tetragonal InNiSn (space group P42/mmc) by DFT-r2SCAN → average volume per atom 19.8 A^3/atom
monoclinic Li3BrICl (space group Cc), +1.5% biaxial (100) strain at constant perpendicular cell length by DFT-PBEsol → ε(0) 5.2
Hf2Pd3Ag (space group P4mm), +1% uniaxial strain along [001] by PET-OMat-S (machine-learned potential) → average volume per atom 17.6 A^3/atom
monoclinic CsH2N (space group Cm), +2% biaxial (100) strain at constant perpendicular cell length by DFT-PBEsol → elastic strain energy 1.291 meV atom⁻¹, mean in-plane normal stress in the tension-positive convention 0.530 GPa
orthorhombic Ca2RuIrGaSi (space group Pmm2) by WC (remark: doubtful: it includes the strain energy of another functional's geometry) → formation enthalpy -0.63 eV per atom
monoclinic Hg4S2SeTe (space group Cm) by DFT-PBEsol (remark: without LO-TO splitting) → highest optical phonon frequency at Γ 253 cm⁻¹
hexagonal Cd3BAsO3 (space group P63/mmc) by r2SCAN50 → calculated E_g^dir 1.772 eV
tetragonal B4P2AsSb (space group P-4m2), -4.5% [001] uniaxial strain by DFT-HSE06 → calculated E_g^dir 1.205 eV
orthorhombic ordered AuTe0.5S0.5 (space group Cmc21) by DFT (LDA) → formation enthalpy 0.05 eV per atom
Ba2In3Ge (space group R-3m) by DFT-r2SCAN (remark: without LO-TO splitting) → highest optical phonon frequency at Γ 151 cm⁻¹
tetragonal Hf2GeSb3 (space group P-4m2) by DFT (LDA) → formation enthalpy -0.50 eV per atom
orthorhombic Ta5Al (space group Cmmm) by DFT-r2SCAN → average volume per atom 17.6 A^3/atom
cubic Nb2CrMn (space group Fm-3m), +1% [001] uniaxial strain by DFT-PBEsol → average volume per atom 14.2 A^3/atom
trigonal GeSn2C3 (space group P3m1) by B3PW91 → calculated electronic band gap 2.44 eV
rhombohedral magnesium hexafluorozirconate (MgZrF6) (space group R-3) by DFT-PBEsol → average volume per atom 15.9 A^3/atom
RbH2I (space group Pmmn) by rVV10 → average volume per atom 26.8 A^3/atom
zinc-blende CdTe (space group F-43m), +0.75% shear strain between [110] and [001] by DFT-r2SCAN → mean nearest-neighbour (NN) spacing 2.838 Å, minimum distance from Te to its nearest neighbors 2.838 Å, longest Te bond length in the first coordination shell 2.842 Å
orthorhombic Ag2HgPbS2Te2 (space group Fmm2) by r2SCAN+SOC → near-Fermi-level density of states (DOS, window half-width ≈ 0.2 eV) 0.261 states/eV per atom
monoclinic Be5NbO6 (space group C2/m) by r2SCAN+D3(BJ)-ATM (remark: doubtful: a missing or small moment may come from starting with too little spin, or none) → near-Fermi-level density of states (DOS, window half-width ≈ 0.4 eV) 0.307 states/eV per atom
orthorhombic GaAlB2As4 (space group Amm2) by DFT-HSE06 → calculated electronic band gap 1.28 eV
Sc4Au3In (space group R-3m), at 4.5 GPa by DFT-HSE06 → calculated electronic band gap 0.00 eV
CdI2-type silicon disulfide, +0.75% [11-20] uniaxial strain by optB88-vdW → elastic strain energy 0.582 meV atom⁻¹, axial stress under uniaxial loading (tensile positive) 1.315 GPa
orthorhombic ordered Sn0.4Si0.1Ge0.5 (space group Imm2) by DFT-r2SCAN → average volume per atom 27.2 A^3/atom
Hf2AlN (space group Immm) by optB86b-vdW → near-Fermi-level density of states (DOS, window half-width ≈ 0.2 eV) 0.547 states/eV per atom, average Fermi velocity 4.150 10⁵ m/s